1. Ba2InGa2 (space group C2/c): r2SCAN meta-GGA interband ε2 at 3 eV 11, interband ε2 at 5 eV 4.6
2. NiZnGe (space group I4/mmm): r2SCAN meta-GGA volume-normalised absorption cross-section of a small spherical particle in water over 400–700 nm 20 μm²/μm³, volume-normalised absorption cross-section of a small spherical particle in water over 700–1350 nm 5.9 μm²/μm³